## V₄Co₄Ni (space group I4/mmm)
r²SCAN results
formation energy: -0.04 eV per atom

## PuI3 (space group Cmcm), sheet, 1 layer
rVV10 results
largest spin moment on one atom: 4.969 μB

## CdWSe₄ (space group Pnc2)
HSE results
remark: doubtful: it includes the strain energy of another functional's geometry
formation energy: -0.16 eV per atom

## Ta2CrS5Se (space group Cm), Bi substituting for Se, 1 in 4
HSE06+D3(BJ) results
substitution energy: 1.68 eV

## Mn₂Co₃Al(010) slab (space group Cmmm), 5.9 Å thick layer
HSE results
calculated band gap: 0.00 eV

## CuAlSe₂ (space group P4₂/m)
r²SCAN results
lattice constant a: 5.857 Å
lattice constant c: 6.155 Å

## Pb₅SSe₂Te₂(010) slab (space group Imm2), 9.3 Å thick layer
GGA-PBEsol results
surface energy: 0.24 J/m²

## Sr₆NbO₈ (space group I4/mmm)
optB88-vdW results
density of states within about 0.4 eV of the Fermi level: 0.427 states/eV per atom

## PdNi₃B₂(110) slab (space group Fmm2), 5.6 Å thick layer
HSE results
remark: doubtful: the cells may differ in a second way, such as a distortion that only some of them made, so their differences needn't come from the stated change
density of states within about 0.2 eV of the Fermi level: 0.420 states/eV per atom

## BaCuO₂ (space group P3₁21), neutral Cu vacancy, 36 atoms per supercell, pure elements as reference
HSE results
remark: doubtful: it includes the strain energy of another functional's geometry
formation energy: 1.20 eV

## RhCu₄Zn₅ (space group P4/mmm)
HSE results
density of states within about 0.2 eV of the Fermi level: 0.223 states/eV per atom

## Li₂BrI (space group I4̄2d)
LDA results
remark: without LO-TO splitting
highest zone-center phonon frequency: 392 cm⁻¹

## NaMgCuF₆(112̄0) slab (space group P312), 5.1 Å thick layer
HSE results
remark: doubtful: the run may have ended in a false, metastable or unconverged electronic or spin state
ionization potential: 9.56 eV

## Ti₃Ni₅(110) slab (space group P4/mmm), 8.7 Å thick layer
GGA-PBEsol results
work function: 4.37 eV

## Ta3Al2C (space group P4132), Ge substituting for C, 1 in 4
vdW-DF-cx results
calculated gap between filled and empty levels: 0.000 eV

## Y2Fe3Si (space group P63/mmc), (10-10) surface, 8.8 Å film
r²SCAN results
density of states within about 0.2 eV of the Fermi level: 0.713 states/eV per atom
spin polarisation near the Fermi level: -50.53 %